DFT results

r2SCAN predicts that a (101)-oriented surface of ordered CuTe0.5S0.5 (P-4m2, no. 115) has a surface energy γ of 0.40 J/m².